Computed values

Within transition-state theory on r2SCAN+rVV10, the reaction O-H* + InMe3 → O-InMe2* + CH4 (InMe3 = trimethylindium) on amorphous SiO2 with 4.1 OH per nm² (1.45 nm² cell, gas at 10 Pa) (remark: not checked against measurements; one patch of a glass that a learned potential made; the slab has a lower form) is found to have an E_a,des of the gaseous product at 250 °C (Arrhenius) of 0.06 eV, a log10(A_des / s⁻¹) for the gaseous product at 250 °C of 13.2 and a common logarithm of k_des in s⁻¹ for the volatile product at 250 °C of 12.6.